We ran the bands' velocities (r2SCAN, with PBEsol's spin-orbit correction) on TaSiAs [P4/nmm, #129] and found that its plasma frequency ω_p (r²SCAN, with any spin-orbit correction) is 2.22 eV. We ran HSE on AgCuHgSnTe4 [I-4, #82] and found that its theoretical minimum vertical gap between the valence and conduction bands is 0.32 eV, its ρ_calc is 6.47 g/cm^3 and its ΔE vs. competing phases is 0 meV atom⁻¹. In the lab, Mg2SiO4 (forsterite, Pnma) shows a thermal conductivity of 5.12 W/(m K). When wadsleyite (Mg2SiO4) (temperature: 300) is calculated with HSE, the phonon thermal conductivity in the direction of highest conductivity at 300 K from HSE06 Boltzmann transport calculations is 22.09 W m-1 K-1, the average isotopically pure lattice thermal conductivity at 300 K (BTE, HSE06) is 18.46 W m-1 K-1, the four-phonon scattering rate normalized to the total rate for heat-carrying phonons at 300 K (BTE at the HSE06 level) is 3.7 %, the Λ_50 at 300 K (phonon BTE, HSE06) is 64.0 nm, the a-axis lattice thermal conductivity at 300 K (BTE, HSE06) is 22.09 W m-1 K-1 and the BTE-calculated LTC along the b axis at 300 K using HSE06 is 16.62 W m-1 K-1. When a (102)-oriented chalcopyrite In0.5Ga0.5P surface [I-42d, #122] is calculated with r²SCAN, the E_surf is 0.79 J/m². When NaSmSe2 [R-3m, #166] is calculated with r²SCAN, the aa component of the lattice thermal conductivity tensor at 300 K (BTE with r2SCAN force constants) is 4.10 W m-1 K-1, the phonon thermal conductivity along b at 300 K from r²SCAN Boltzmann transport calculations is 4.10 W m-1 K-1, the c-axis lattice thermal conductivity at 300 K from the Boltzmann transport equation with r2SCAN is 1.31 W m-1 K-1, the r2SCAN BTE mean free path Λ_50 at 50% thermal conductivity accumulation at 300 K is 17.6 nm, the average LTC at 300 K excluding isotope scattering, from r2SCAN Boltzmann transport calculations is 3.27 W m-1 K-1 and the 4ph scattering rate Γ_4ph normalised by the total rate for heat-carrying modes at 300 K (BTE with r2SCAN force constants) is 13.0 %. When PdSiS3 [C2/m, #12] is calculated with Meep, on r2SCAN with the gap of HSE06, the polarization extinction ratio (PER) of the wire grid at 365 nm is 8.9 dB and the wire-grid polarizer transmittance at 365 nm is 83 %. We ran r2SCAN+rVV10 on TiSe3 [P21/m, #11] and found that its atomic volume is 21.8 A^3/atom. When CaPdIn [P-62m, #189] (spin-orbit: if heavy) is calculated with isotropic Eliashberg theory in r2SCAN, the T_c from the isotropic Eliashberg equations using r2SCAN with any SOC correction applied is 0.8 K. We ran r2SCAN+rVV10 on ordered BiSbTe1.5Se1.5 [R3m, #160] (remark: without LO-TO splitting) and found that its maximum zone-center phonon frequency (no LO-TO splitting) is 184 1/cm. When cristobalite-type BAsO4 [I-4] is calculated with DD-r2SCANH with spin-orbit coupling, the theoretical electronic band gap is 9.02 eV. When Zr3Co8Cu [R3m, #160] is calculated with r²SCAN, the net spin moment is 0.80 μ_B/atom. When HfGeO4 [I41/a, #88] (temperature: 300, grain: 20, mass of: Hf, mass: 89.0) is calculated with Boltzmann equation in r2SCAN, with Hf's mass set to 89, the share of κ_lat due to interband phonon tunnelling at 300 K (r2SCAN, Boltzmann equation, mass substitution on one element) is 2.70 %, the relative weight of four-phonon processes in the scattering of heat-conducting phonons at 300 K after changing the mass of one atomic species (r2SCAN Boltzmann transport) is 1.9 %, the mean free path Λ_50 at which the normalized cumulative κ_lat reaches 0.5 (r²SCAN BTE, one element's mass modified, T = 300 K) is 36.2 nm, the a-axis lattice thermal conductivity κ_lat at 300 K with mass substitution on one element (r2SCAN, phonon BTE) is 16.44 W m-1 K-1, the b-axis lattice thermal conductivity at 300 K (BTE, r2SCAN) with the atomic mass of one element changed is 16.44 W m-1 K-1 and the r²SCAN Boltzmann transport lattice thermal conductivity κ_lat along c at 300 K with an artificial mass for one element is 10.13 W m-1 K-1.